compound; symmetry; case; theory; remark; result
MoSi10Ta2W2; Fmm2; Sn_Ta (site 1 of 2), on 1 of 6 sublattice sites; WC; -; D(E) averaged from about 0.4 eV below to about 0.4 eV above EF 0.193 states/eV per atom
ordered In0.5Ga0.5Te; P-3m1; atomically thin sheet, N = 3 layers; rVV10; doubtful; electron affinity χ 4.6 eV
HfIn2Ir2PdTi2Zn; Amm2; -; r²SCAN; -; "D(E) averaged from about 0.4 eV below to about 0.4 eV above EF 0.482 states/eV per atom; energy of mixing ΔE_mix (reference states: Ti3Ir2PdZnIn2 and Hf3Ir2PdZnIn2, both in space group Amm2) 9.467 meV per atom"
HfSeTe; P-3m1; atomically thin sheet, layer number N = 1; r²SCAN+D3(BJ); -; computed minimum direct energy gap 0.994 eV
Nb3MoN4; P-6m2; -; GGA-PBEsol; -; D(E) averaged from about 0.4 eV below to about 0.4 eV above EF 0.339 states/eV per atom
Nb7Mo; I4/mmm; -; optB88-vdW; -; D(E) averaged from about 0.2 eV below to about 0.2 eV above EF 1.319 states/eV per atom
Mg6S5Se; C2/m; As_S (site 2 of 3), on 1 of 20 sublattice sites; PBEsol+D3; -; "computed widest gap in the density of states around EF 1.633 eV; computed E_LUMO − E_HOMO 0.000 eV"
F6HgNaRb; P312; neutral F_i, cell size N_atoms = 27; LDA; doubtful: the average over energy may be far from the value at the Fermi level itself, and can even change the other way; D(E) averaged from about 0.4 eV below to about 0.4 eV above EF 0.484 states/eV per atom